{"formula": "monoclinic rubidium magnesium iron fluoride (Rb2MgFe3F12)", "sg": "C2/m", "xc": "r2SCAN", "computed lowest unoccupied minus highest occupied band energy on the Brillouin-zone sampling grid (can exceed the band gap, 0 if smaller than 0.1 eV) [eV]": 0.00}
{"formula": "AgAuCrO4", "sg": "Pnma", "xc": "PBE+U", "computed lowest unoccupied minus highest occupied band energy on the Brillouin-zone sampling grid (can exceed the band gap, 0 if smaller than 0.1 eV) [eV]": 1.52}
{"formula": "rhombohedral calcium manganese iron oxide (Ca6Mn3FeO12)", "sg": "R32", "xc": "PBE+U", "computed lowest unoccupied minus highest occupied band energy on the Brillouin-zone sampling grid (can exceed the band gap, 0 if smaller than 0.1 eV) [eV]": 1.58}
{"formula": "Mg2FeIr5B2", "sg": "P4/mbm", "xc": "PBE", "computed lowest unoccupied minus highest occupied band energy on the Brillouin-zone sampling grid (can exceed the band gap, 0 if smaller than 0.1 eV) [eV]": 0.00}
{"formula": "monoclinic lithium vanadium fluoride (LiV2F7)", "sg": "C2/c", "xc": "r2SCAN", "computed lowest unoccupied minus highest occupied band energy on the Brillouin-zone sampling grid (can exceed the band gap, 0 if smaller than 0.1 eV) [eV]": 0.81}
{"formula": "rhombohedral potassium calcium cobalt fluoride (K2CaCo2F8)", "sg": "R-3m", "xc": "PBE+U", "computed lowest unoccupied minus highest occupied band energy on the Brillouin-zone sampling grid (can exceed the band gap, 0 if smaller than 0.1 eV) [eV]": 3.44}
{"formula": "orthorhombic europium scandium platinum silicide (EuSc2PtSi3)", "sg": "Pnma", "xc": "PBE+U", "computed lowest unoccupied minus highest occupied band energy on the Brillouin-zone sampling grid (can exceed the band gap, 0 if smaller than 0.1 eV) [eV]": 0.00}
{"formula": "monoclinic copper chromium lead oxide (CuCrPbO4)", "sg": "C2/m", "xc": "PBE+U", "computed lowest unoccupied minus highest occupied band energy on the Brillouin-zone sampling grid (can exceed the band gap, 0 if smaller than 0.1 eV) [eV]": 0.00}
{"formula": "orthorhombic Nd-Cr-Co compound Nd2Cr3Co", "sg": "Cmcm", "xc": "PBE", "remark": "4f levels left out", "computed lowest unoccupied minus highest occupied band energy on the Brillouin-zone sampling grid (can exceed the band gap, 0 if smaller than 0.1 eV) [eV]": 0.00}
{"formula": "orthorhombic barium rhodium iron oxide (BaRhFeO4)", "sg": "Pmmn", "xc": "r2SCAN", "computed lowest unoccupied minus highest occupied band energy on the Brillouin-zone sampling grid (can exceed the band gap, 0 if smaller than 0.1 eV) [eV]": 0.49}
{"formula": "tetragonal Ag2MnSiO5", "sg": "P4/nmm", "xc": "r2SCAN", "computed lowest unoccupied minus highest occupied band energy on the Brillouin-zone sampling grid (can exceed the band gap, 0 if smaller than 0.1 eV) [eV]": 0.00}
{"formula": "MnFeNiO4", "sg": "Imma", "xc": "PBE+U", "computed lowest unoccupied minus highest occupied band energy on the Brillouin-zone sampling grid (can exceed the band gap, 0 if smaller than 0.1 eV) [eV]": 0.25}
{"formula": "orthorhombic erbium cobalt silicide (ErCoSi3)", "sg": "Cmmm", "xc": "PBE", "remark": "4f levels left out", "computed lowest unoccupied minus highest occupied band energy on the Brillouin-zone sampling grid (can exceed the band gap, 0 if smaller than 0.1 eV) [eV]": 0.00}
{"formula": "orthorhombic zinc chromium aluminum oxide (ZnCrAlO4)", "sg": "Imma", "xc": "r2SCAN", "computed lowest unoccupied minus highest occupied band energy on the Brillouin-zone sampling grid (can exceed the band gap, 0 if smaller than 0.1 eV) [eV]": 2.85}
{"formula": "monoclinic lithium manganese bismuth oxide (Li2Mn2BiO6)", "sg": "C2/m", "xc": "PBE+U", "computed lowest unoccupied minus highest occupied band energy on the Brillouin-zone sampling grid (can exceed the band gap, 0 if smaller than 0.1 eV) [eV]": 0.30}
{"formula": "orthorhombic Ni4Zr2Si4Ge", "sg": "Ibam", "xc": "PBE", "computed lowest unoccupied minus highest occupied band energy on the Brillouin-zone sampling grid (can exceed the band gap, 0 if smaller than 0.1 eV) [eV]": 0.00}